Simulation summary

| compound | system | functional | remark | mean NN distance dNN of Zr [Å] | shortest distance from Zr to an atom in its first coordination shell [Å] | longest first-neighbour distance around the zirconium atom [Å] | distance of Zr from the ideal lattice position [Å] | average first-shell distance around the replaced atom in the undoped lattice [Å] |
|---|---|---|---|---|---|---|---|---|
| anatase TiO₂ (I41/amd) with Zr/(Zr+Ti) = 3.12% (9.1×10²⁰ cm⁻³) | periodic array of neutral dopants, at the undoped r2SCAN lattice, site symmetry -42m | r2SCAN meta-GGA | not checked against measurements | 2.055 | 2.026 | 2.112 | 0.00 | 1.951 |